When an O atom (bonded to 1 In and 3 Zn; 3.17 Å from the defect) at an O vacancy (charge 0; the missing O was bonded to 2 In and 2 Zn; nearest metals Zn at 1.6 Å, In at 2.0 Å, Zn at 2.1 Å, In at 2.3 Å and Zn at 3.4 Å) in a-In-Zn-O (cation ratio In:Zn = 1:1) is calculated with r2SCAN (remark: such values missed their lab check; a learned potential made the glass; it may ionize in a larger cell), the electric quadrupole coupling constant C_Q of the O-17 nucleus is -1.78 MHz and the quadrupolar asymmetry is 0.29. We ran LAK on r2SCAN geometries on an O atom (bonded to 1 In and 2 Ga at 1.88 to 2.14 Å) in amorphous InGaZnO4 (cooled at 3 K/ps) (defect-free, quenched sample 5) (remark: such values missed their lab check; a learned potential made the glass) and found that its electric quadrupole coupling constant C_Q of the O-17 nucleus is 3.18 MHz. We ran r2SCAN on an O atom (bonded to 2 In and 2 Zn; 3.68 Å from the defect) at interstitial H (charge +1; as a hydroxyl; nearest metals Zn at 2.3 Å, In at 2.6 Å, In at 2.8 Å, Ga at 2.8 Å and Zn at 3.3 Å) in a-InGaZnO (In:Ga:Zn = 1:1:2) (remark: such values missed their lab check; a learned potential made the glass) and found that its electric quadrupole coupling constant C_Q of the O-17 nucleus is -2.42 MHz and its quadrupolar asymmetry is 0.35. When an O atom (bonded to 4 In; 2.63 Å from the defect) at an O vacancy (charge 0; the missing O was bonded to 3 In and 1 Zn; nearest metals In at 1.7 Å, In at 2.1 Å, Zn at 2.4 Å, In at 2.7 Å and Zn at 3.1 Å) in amorphous In-Ga-Zn oxide (In:Ga:Zn = 4:2:3) is calculated with LAK on r2SCAN geometries (remark: such values missed their lab check; a learned potential made the glass; it may ionize in a larger cell), the electric quadrupole coupling constant C_Q of the O-17 nucleus is -3.85 MHz.